Computed values

- Bi_Ga in free-standing monolayer GaSe: HSE (remark: a charge is only barely stable) q at E_F = E_VBM + E_g/2 0.00 e, highest stable charge state 2 e, smallest stable q (signed) -1 e
- Te-doped Si (Fd-3m, 9.2×10²⁰ cm⁻³, 1.85 at.% substitutional Te), neutral dopants in a periodic supercell, undoped r2SCAN lattice parameters, without SOC: LAK on r²SCAN geometries (remark: the same calculation in HSE06 missed its lab check) calculated doped-minus-undoped band gap difference using the host-like band edges -0.087 eV
- O vacancy in W(110)/m-HfO2(010)/W(110), in m-HfO2, 8.8 Å from the outermost atomic plane of the electrode at interface 2, coordinated by 3 Hf, 9.4×10¹³ cm⁻²: r²SCAN (remark: one site in one model; not checked against measurements) defect formation energy at the electrode Fermi level, referenced to O2 molecules 6.80 eV, ΔE(O at this site → O interstitial inside the metal electrode), negative if downhill 7.09 eV, relocation energy of oxygen from this site to the nearest interface (negative if favorable) 2.37 eV
- a-Al2O3 functionalized with OH at 7.2 groups/nm², Cl atom (bonded to In, and to Al of the surface) of intact adsorbed InCl3, at a coverage of 0.90/nm²: PBEsol ΔSCF on r²SCAN+rVV10 geometries (remark: its lab check passed, but had no case like this; one small patch, and a learned potential made the glass; the surface is metastable, as it has a lower form; a bond of the surface opens) E_B(Cl 2p3/2) (adsorbate-free surface E_vac = 0, calibrated to one experimental line) 203.58 eV
- neutral Au atom interacting with a second neutral Au atom in vacuum, most stable electronic state found, E = 0 for the dissociated atoms: scalar-relativistic CCSD(T) (remark: not checked against measurements) interatomic potential energy U(r) at r = 2.4 Å -2.138 eV
- Hf2Si2O5N2 in the amorphous state, reaction Si-N + NH3 → Si-NH2 + H-N of one molecule with one Si-N bond, one site selected as typical, initial bond length 1.7 Å, attacked Si linked to 2 O and 2 N, leaving-group N to 3 Si at 122° and 123° to the bond being broken: r²SCAN+rVV10 (remark: this method missed its lab check on reaction energies; a learned potential made the glass; other bonds change too; the search is unsure in glasses with a metal; the attacked bond doesn't fully break) Gibbs free energy of reaction at 25 °C with each gas at 1 bar 1.40 eV, Gibbs free energy of reaction at 400 °C with each gas at 1 bar 2.04 eV, Gibbs free energy of reaction at 900 °C with each gas at 1 bar 2.85 eV
- BaSn5 (P6/mmm), r2SCAN structure: HSE ⟨v_F⟩ 12.1 ×10⁵ m/s
- cubic ordered Mg0.125Zn0.875Se (F-43m), Mg-site La (La_Mg), ordered alloy, under the most favorable growth conditions for the defect, Δμ_La = -3.31 eV and Δμ_Mg = -1.26 eV relative to the elemental phases: r²SCAN with HSE06 band edges (remark: not checked against measurements) formation energy E_f of the defect with charge +1 for a Fermi level at the top of the valence band 0.41 eV, formation energy E_f of the defect with charge -1 for a Fermi level at the top of the valence band 6.07 eV, defect formation enthalpy with the Fermi energy at midgap 1.66 eV
- zinc- and vanadium-codoped wurtzite AlN, with 4.17% and 2.08% of cation sites occupied, respectively, fully relaxed, single Al45Zn2VN48 SQS: DFT-LDA (remark: not checked against measurements) a-axis lattice constant 3.096 Å, lattice parameter c 4.953 Å
- clean copper (111) surface, reaction Hf(OiPr)4 → C12H27HfO4* + H* (by C-H scission; Hf(OiPr)4 = tetraisopropoxohafnium) at a full inhibitor layer of butanethiol (bound by BuSH → C4H9S* + ½ H2; 6.1 per nm²), 10 Pa gas pressure, 1.48 nm² cell: transition-state theory on optB88-vdW//r²SCAN+rVV10 (remark: not checked against measurements; a surface atom is drawn up, over an unknown barrier; from a constrained structure, not a true saddle; with estimated vibrations) Arrhenius activation energy of the surface reaction starting from the adsorbed state at 250 °C 3.35 eV, log k (base 10, k in s⁻¹) for the surface reaction from the adsorbed state at 250 °C -20.3, log10 of the reactive sticking probability at 250 °C -31.4
- gas-phase reaction B(NMe2)(OiPr)2 → B(OiPr)2 + NMe2: a collision-limit estimate on CCSD(T)//PBE0-D3(BJ) (remark: not checked against measurements) log10 of an upper bound on the high-pressure rate constant in s⁻¹ at 200 °C -31.7, log10 of an upper bound on the high-pressure rate constant in s⁻¹ at 300 °C -22.6, log10 of an upper bound on the high-pressure rate constant in s⁻¹ at 400 °C -16.2
- the gas-phase dissociative electron attachment e⁻ + ZrH(NHMe)3 → Zr(NHMe)3⁻ + H: r²SCAN-D4//ωB97X-D3(BJ) (remark: not checked against measurements) thermodynamic threshold (T = 0 K) 3.02 eV